{"compound": "BaZrO3 (perovskite, 8 f.u.) with La-for-Ba substitution (×2) and Ba vacancy (×1)", "system": "lowest arrangement found, stress-free, space group Pm, pseudocubic axes a ≤ b ≤ c", "method": "DFT-PBEsol", "remark": "not checked against measurements; the cell is polar, so this may be a frozen ferroelectric's response; includes local shifts around the defects", "formal-charge ionic polarization [μC/cm2]": 7.7}
{"compound": "Ruddlesden-Popper Sr4Ti3O10 with 1 Ca for Sr in 2 formula units", "system": "stress-free, space group P1, the ideal Ruddlesden-Popper cell's axes a ≤ b", "method": "r2SCAN+rVV10", "remark": "not checked against measurements; the cell is polar, so this may be a frozen ferroelectric's response; includes local shifts around the defects", "formal-charge ionic polarization [μC/cm2]": 3.9}
{"compound": "rutile-type TiO2 with 1 In and 1 Ta substituted on the Ti sublattice per 16-formula-unit cell", "system": "lowest arrangement found, stress-free, space group Cm, the ideal rutile cell's axes a ≤ b", "method": "DFT (LDA)", "remark": "not checked against measurements; the rutile cell can't hold a distortion that may lower it; functionals disagree on how polar it is; the cell is polar, so this may be a frozen ferroelectric's response; undoped rutile TiO2 comes out much too soft; includes local shifts around the defects", "formal-charge ionic polarization [μC/cm2]": 1.6}
{"compound": "perovskite BaTiO3 with 1 Al for Ti and 1 Nb for Ti in 8 formula units", "system": "lowest arrangement found, stress-free, space group Cm, pseudocubic axes a ≤ b ≤ c", "method": "DFT-PBEsol", "remark": "not checked against measurements; the cell is polar, so this may be a frozen ferroelectric's response; includes local shifts around the defects", "formal-charge ionic polarization [μC/cm2]": 14.0}
{"compound": "perovskite (BaZrO3)_8 containing 1 Zr-site Sc and 1 O-site F", "system": "lowest arrangement found, stress-free, space group Pm, pseudocubic axes a ≤ b ≤ c", "method": "DFT-PBEsol", "remark": "not checked against measurements; the cell is polar, so this may be a frozen ferroelectric's response; its symmetry isn't settled; includes local shifts around the defects", "formal-charge ionic polarization [μC/cm2]": 2.0}
{"compound": "anatase cell of 16 TiO2 units in which lutetium replaces 1 of the titanium atoms and fluorine replaces 1 of the oxygen atoms", "system": "lowest arrangement found, stress-free, space group Pmm2, the ideal anatase cell's axes a ≤ b", "method": "DFT (LDA)", "remark": "not checked against measurements; functionals disagree on whether it's polar; the cell is polar, so this may be a frozen ferroelectric's response; includes local shifts around the defects", "formal-charge ionic polarization [μC/cm2]": 1.7}
{"compound": "anatase-phase TiO2/HfO2 superlattice with (001) interfaces", "system": "5 and 1 cation planes in turn, stress-free, space group C2221, the ideal anatase cell's axes a ≤ b", "method": "DFT (LDA)", "remark": "not checked against measurements; functionals disagree on whether it's polar", "formal-charge ionic polarization [μC/cm2]": 0.0}
{"compound": "perovskite CaTiO3 with 1 In substituting for Ti and 1 H interstitial per 8 formula units", "system": "lowest arrangement found, stress-free, space group P1, pseudocubic axes a ≤ b ≤ c", "method": "DFT-PBEsol", "remark": "not checked against measurements; the cell is polar, so this may be a frozen ferroelectric's response; includes local shifts around the defects", "formal-charge ionic polarization [μC/cm2]": 10.9}
{"compound": "perovskite BaTiO3 with 4 Na for Ba and 4 Ta for Ti in 8 formula units", "system": "one quasi-random cell, stress-free, space group Cc, pseudocubic axes a ≤ b ≤ c", "method": "r2SCAN+rVV10", "remark": "not checked against measurements; the cell is polar, so this may be a frozen ferroelectric's response; includes local shifts around the defects", "formal-charge ionic polarization [μC/cm2]": 12.1}
{"compound": "perovskite CaTiO3:In,Nb (1 In_Ti + 1 Nb_Ti per 8 f.u.)", "system": "lowest arrangement found, stress-free, space group P1, pseudocubic axes a ≤ b ≤ c", "method": "r2SCAN+rVV10", "remark": "not checked against measurements; the cell is polar, so this may be a frozen ferroelectric's response; includes local shifts around the defects", "formal-charge ionic polarization [μC/cm2]": 9.3}
{"compound": "perovskite SrHfO3 with 1 Bi and 1 K co-substituted on the Sr site in 8 formula units", "system": "lowest arrangement found, stress-free, space group Pm, pseudocubic axes a ≤ b ≤ c", "method": "DFT (LDA)", "remark": "not checked against measurements; the cell is polar, so this may be a frozen ferroelectric's response; includes local shifts around the defects", "formal-charge ionic polarization [μC/cm2]": 5.5}
{"compound": "a (001) superlattice of perovskite SrTiO3 and LaScO3", "system": "1 and 1 cation planes in turn, stress-free, space group Pc, pseudocubic axes a ≤ b", "method": "DFT (LDA)", "remark": "not checked against measurements; the cell is polar, so this may be a frozen ferroelectric's response; omits the quantum motion that keeps real SrTiO3 non-polar", "formal-charge ionic polarization [μC/cm2]": 17.6}